cubic BaSnO3 (Pm-3m), Cr substituting for Sn, 1 in 8 by AM05+U => net μ$_{spin}$ per cell 2.003 μ_B, highest spin moment of any atom 2.329 μ_B
LaNbO4 (I41/a), Al substituting for Nb, 1 in 8 by HSE06 => net μ$_{spin}$ per cell 2 μ_B, highest spin moment of any atom 0.413 μ_B
K$_3$Ni$_2$F$_7$ (No. 139), O atom occupying a F lattice site (site 3 of 3), 1 in 14 by r2SCAN+rVV10 (remark: not the ground state) => net μ$_{spin}$ per cell 9 μ_B, highest spin moment of any atom 1.877 μ_B
β′-MoO$_3$, Si atom occupying a Mo lattice site (4-fold site), 1 in 8 by LDA => net μ$_{spin}$ per cell 2 μ_B, highest spin moment of any atom 0.767 μ_B
CaBiO$_3$ (No. 146), Na atom occupying a Ca lattice site (site 2 of 2), 25% Na by PBEsol+D3(BJ) => net μ$_{spin}$ per cell 0.912 μ_B, highest spin moment of any atom 0.147 μ_B
KIO$_3$ (No. 146), N atom occupying an O lattice site (site 2 of 4), 1 in 24 by r2SCAN => net μ$_{spin}$ per cell 1 μ_B, highest spin moment of any atom 0.680 μ_B
johannsenite (CaMnSi$_2$O$_6$), vanadium atom occupying a Si lattice site, 1 in 8 by optPBE-vdW (remark: not the ground state) => net μ$_{spin}$ per cell 21 μ_B, highest spin moment of any atom 4.485 μ_B
Mn$_6$B$_2$Si (No. 71), Ni atom occupying a Mn lattice site (3-fold site), 1 in 24 by PBEsol (remark: doubtful: the cells may be in different spin or electronic states, so their differences needn't come from the stated change) => net μ$_{spin}$ per cell 2.708 μ_B
In8As7Sb (P-4m2), Ti substituting for In (next to 3 As and 1 Sb), 1 in 16 by PBEsol => net μ$_{spin}$ per cell 0.926 μ_B, highest spin moment of any atom 0.687 μ_B
Ga$_6$Al$_2$As$_7$Sb (No. 25), neutral Al vacancy, 32-atom cell by PBEsol (remark: doubtful: the moment doesn't fit the electron count, so bands are partly filled on this k-mesh) => net μ$_{spin}$ per cell 1.218 μ_B, highest spin moment of any atom 0.114 μ_B
Ba$_2$CaS$_3$ (No. 164), As atom occupying a S lattice site (next to 3 Ba and 3 Ca), 1 in 12 by r2SCAN => net μ$_{spin}$ per cell 0.998 μ_B, highest spin moment of any atom 0.335 μ_B
GaAlB$_2$P$_4$ (No. 8), neutral B vacancy (site 1 of 2), 32-atom cell by r2SCAN (remark: doubtful) => net μ$_{spin}$ per cell 0.316 μ_B, highest spin moment of any atom 0.242 μ_B
HgCoC4N4Se4 (I-4), B substituting for C, 12.5% B by BLYP+U => net μ$_{spin}$ per cell 7 μ_B, highest spin moment of any atom 2.791 μ_B
CaMoO$_4$ (No. 141), Nb atom occupying a Mo lattice site, 1 in 6 by LDA+U => net μ$_{spin}$ per cell 1 μ_B, highest spin moment of any atom 0.197 μ_B
Na$_2$SnBr$_4$ (No. 65), Tl atom occupying a Sn lattice site, 1 in 4 by r2SCAN+rVV10 => net μ$_{spin}$ per cell 1 μ_B, highest spin moment of any atom 0.267 μ_B
α-Ga$_2$O$_3$, Ni atom occupying a Ga lattice site, 1 in 28 by PBEsol => net μ$_{spin}$ per cell 1 μ_B, highest spin moment of any atom 0.763 μ_B
AgBC4N4 (P-43m), Al substituting for N, 1 in 16 by LDA => net μ$_{spin}$ per cell 2 μ_B, highest spin moment of any atom 1.627 μ_B
Sc$_4$CoCu$_3$ (No. 123), Au atom occupying a Cu lattice site (site 1 of 2), 1 in 12 by r2SCAN+rVV10 (remark: doubtful) => net μ$_{spin}$ per cell 2.545 μ_B
Cs$_3$CoCl$_5$ (No. 140), neutral Cl self-interstitial, 36-atom cell by PBEsol => net μ$_{spin}$ per cell 11 μ_B, highest spin moment of any atom 2.392 μ_B
Ga5AlN4P2 (P3), neutral N vacancy (next to 1 Al and 3 Ga), 36-atom cell by PBEsol (remark: doubtful) => net μ$_{spin}$ per cell 0.185 μ_B, highest spin moment of any atom 0.016 μ_B
Cs5CuO2Te (P4/mmm), neutral Cu vacancy, 36-atom cell by r2SCAN+D3(BJ) => net μ$_{spin}$ per cell 1 μ_B, highest spin moment of any atom 0.134 μ_B
PtN2O2 (R-3m), Au substituting for Pt, 1 in 7 by LDA+U => net μ$_{spin}$ per cell 1 μ_B, highest spin moment of any atom 0.336 μ_B
Zn$_2$SSe (No. 26), neutral Zn vacancy (site 1 of 4), 32-atom cell by r2SCAN (remark: doubtful: the moment doesn't fit the electron count, so bands are partly filled on this k-mesh) => net μ$_{spin}$ per cell 1.602 μ_B, highest spin moment of any atom 0.257 μ_B
MgCoCrS$_4$ (No. 74), neutral Co vacancy, 28-atom cell by MN15 => net μ$_{spin}$ per cell 9 μ_B, highest spin moment of any atom 3.050 μ_B